First-principles data

- Zr<sub>4</sub>AuIn<sub>3</sub> in P4/mmm, No. 123: PBEsol volume 20.7 Å³/atom
- Pd<sub>2</sub>Cu<sub>2</sub>Ag<sub>3</sub> in Cm, No. 8, +3% biaxial strain in the (010) plane: PET-OMAD-S (machine-learned potential) volume 14.6 Å³/atom
- MnAl<sub>2</sub>Ge in Cmcm, No. 63, spins ferromagnetic: r2SCAN (remark: doubtful) volume 14.6 Å³/atom
- MnAc<sub>2</sub>O<sub>4</sub> in I4/mmm, No. 139: r2SCAN (remark: doubtful) volume 15.2 Å³/atom
- Cr<sub>2</sub>Ga<sub>2</sub>Se<sub>5</sub> in P-3m1, No. 164: BEEF-vdW volume 24.3 Å³/atom
- Mo<sub>2</sub>VSe<sub>6</sub> in C2/m, No. 12: rev-vdW-DF2 volume 20.7 Å³/atom
- Lu<sub>4</sub>InGaN<sub>2</sub> in P-6m2, No. 187: MS0 volume 18.4 Å³/atom
- Cs<sub>2</sub>CaZn<sub>2</sub>S<sub>4</sub> in C2/m, No. 12: LDA volume 24.1 Å³/atom
- Ta<sub>6</sub>NiPt in Pm-3, No. 200: LDA volume 16.1 Å³/atom
- TaTiRu<sub>2</sub> in Pmma, No. 51, +1.5% biaxial strain in the (010) plane: PET-MAD-S 1.6 (machine-learned potential) volume 15.7 Å³/atom
- CsNa2AsSe4 in I-42m: PBEsol volume 31.3 Å³/atom
- Rh<sub>3</sub>PtCu in R3m, No. 160, at 2.5 GPa: r2SCAN volume 13.6 Å³/atom
- Sc2FeCo3 in R-3m, +1.6% biaxial strain in the (0001) plane: r2SCAN (remark: doubtful) volume 14.2 Å³/atom
- HgAl<sub>4</sub>As<sub>4</sub>Se in R3m, No. 160: r2SCAN volume 23.9 Å³/atom
- InGa<sub>2</sub>Se<sub>4</sub> in P-42m, No. 111, -1.2% biaxial strain in the (100) plane: PBEsol volume 26.7 Å³/atom
- Cd<sub>3</sub>Zn<sub>2</sub>Se<sub>3</sub>Te<sub>2</sub> in R3m, No. 160: MACE-MPA-0 (machine-learned potential) volume 23.9 Å³/atom